First-principles data

Co5Ni3Ag2 (P3m1), Rh substituting for Co (site 5 of 5), 20% Rh by DFT-HSE06 (remark: doubtful: the cells may be in different spin or electronic states, so their differences needn't come from the stated change) -> density of states within about 0.4 eV of the Fermi level 0.363 states/eV per atom, spin polarisation near the Fermi level -32.45 %, net spin moment of the cell 11.61 μB, largest spin moment on one atom 2.257 μB
ZrTi2TaGe2 (P4mm) by r2SCAN+SOC -> density of states within about 0.4 eV of the Fermi level 0.664 states/eV per atom
Pt₂Al₃ (No. 164), iron-on-aluminum substitution (6-fold site), 1 in every 18 substituted by DFT-HSE06 -> density of states within about 0.4 eV of the Fermi level 0.188 states/eV per atom, spin polarisation near the Fermi level -8.03 %, net spin moment of the cell 3.712 μB, largest spin moment on one atom 3.535 μB
W₃Ru₃Pt₂ (No. 47) by HSE12 -> density of states within about 0.4 eV of the Fermi level 0.386 states/eV per atom
α-tantalum hemicarbide (No. 164), indium-on-tantalum substitution, 1 in every 18 substituted by DFT-HSE06 -> density of states within about 0.4 eV of the Fermi level 0.205 states/eV per atom
CaNiCu₄ (No. 187), magnesium-on-calcium substitution, Mg doping level: 16.7% by GAM -> density of states within about 0.4 eV of the Fermi level 0.420 states/eV per atom
Ca₃RhZn₃ (No. 2), gallium-on-zinc substitution (3-fold site), 1 in every 12 substituted by DFT-HSE06 -> density of states within about 0.4 eV of the Fermi level 0.500 states/eV per atom
HfNbCN (No. 156) by WC -> density of states within about 0.4 eV of the Fermi level 0.339 states/eV per atom
Ti₅In₂Sn (No. 139) by DFT-PBEsol -> density of states within about 0.4 eV of the Fermi level 1.044 states/eV per atom
MgPd₄Zn₃ (No. 123) by DFT-HSE06 -> density of states within about 0.4 eV of the Fermi level 0.193 states/eV per atom
La₄RuZn₂ (No. 12) by DFT-HSE06 -> density of states within about 0.4 eV of the Fermi level 0.688 states/eV per atom
Au₁₂Ag₃Cu (No. 123), neutral copper-on-silver antisite (site 1 of 2), periodic cell with 32 atoms by BEEF-vdW -> density of states within about 0.4 eV of the Fermi level 0.288 states/eV per atom